Calculated properties

[r2SCAN molecular dynamics] InGaZnO4, O primary knock-on atom (PKA), layered, Ga/Zn-ordered structure, axes b < a < c, bonded to 3 In and 1 Zn, 182-atom cell at 0 K, kicked about 3° off [001], 60° from pointing at a bonded neighbour, on a line that passes 1.7 Å from the Zn atom 4.1 Å ahead: maximum kinetic energy of any atom other than the PKA at a recoil energy of 11.9 eV = 0.8 eV, maximum kinetic energy of any atom other than the PKA at a recoil energy of 13.1 eV = 0.9 eV
[r2SCAN molecular dynamics] WS2, S primary knock-on atom (PKA), 2H, 3-fold W-coordinated PKA, 150 atoms, T = 0 K, r2SCAN+rVV10 lattice constants, PKA direction [-1 0.24 0.76 0.03] at 38° to a bond, impact parameter 0.9 Å on the S atom 3.0 Å ahead: maximum kinetic energy of any atom other than the PKA at a recoil energy of 6.91 eV = 0.8 eV, maximum kinetic energy of any atom other than the PKA at a recoil energy of 9.95 eV = 1.3 eV, maximum kinetic energy of any atom other than the PKA at a recoil energy of 11.9 eV = 1.6 eV, maximum kinetic energy of any atom other than the PKA at a recoil energy of 14.3 eV = 1.3 eV, maximum kinetic energy of any atom other than the PKA at a recoil energy of 17.2 eV = 1.8 eV, maximum kinetic energy of any atom other than the PKA at a recoil energy of 18.8 eV = 2.2 eV